Simulation summary

Compound, Symmetry, Case, Theory, Remark, Result
SrMg2TeO6, "R-3, #148", -, mTASK, -, calculated Eg^dir 5.539 eV
rock-salt TaC, Fm-3m, "+4.5% uniaxial strain along [110], other dimensions held", HSE06, -, calculated energy band gap 0.0 eV
Na2AlGaSe4, "I-42m, #121", -, WC, doubtful, mh* (harmonic average over directions) 0.853 mₑ
ZnCd3P8, "P1, #1", -, LDA, -, conduction-band effective mass 0.47 mₑ
HfTi2InC, "P4/mmm, #123", -, HSE06, -, formation energy -0.6 eV atom⁻¹
Al3NPAs, "P3m1, #156", -1% [1-100] uniaxial strain, PET-OMAD-S (machine-learned potential), without LO-TO splitting, top zone-centre optical mode 673 1/cm
digallium pentatelluride, "I4/m, #87", +2.25% [100] uniaxial strain, r2SCAN, -, average volume per atom 34 Å³/atom
ScNaS2, "R-3m, #166", -, r2SCAN, -, volumetric mass density 2.205 g cm⁻³; mean nearest-neighbour (NN) spacing 2.565 Å; unit-cell parameter a 3.823 Å; length of lattice vector c 23.58 Å; average nearest-neighbor distance at the 2-coordinate Na site 2.553 Å
ScSBr, C2/m, -, BEEF-vdW, without LO-TO splitting, top zone-centre optical mode 325 1/cm
Hf6N2O, "P-31m, #162", pressurized to 7.5 GPa, MACE-MPA-0 (machine-learned potential), -, lowest optical phonon frequency at Γ (imaginary shown as negative) 92.08 1/cm
Sc4BiTe4, C2/m, -, HSE03, -, average volume per atom 28 Å³/atom
Sc2TaNbO8, "P2, #3", -, AM05, doubtful, mh* (harmonic average over directions) 2.754 mₑ
MnNiGa, P63/mmc, -, HSE06, -, calculated energy band gap 0.0 eV
GaAl3P3As, Pmm2, -, PBEsol, -, Voigt–Reuss–Hill shear modulus 45.53 GPa; E_VRH 115.4 GPa; Voigt-Reuss-Hill Poisson ratio ν_VRH 0.267; empirically estimated Vickers hardness 6.876 GPa; aggregate compressional wave velocity VP 6.739 km/s
In3Al4P7, "R3m, #160", -, HSE06, doubtful: it includes the strain energy of another functional's geometry, formation energy -0.5 eV atom⁻¹
CuAgHgGeSe3Te, "P1, #1", -, HSE06, -, formation energy -0.3 eV atom⁻¹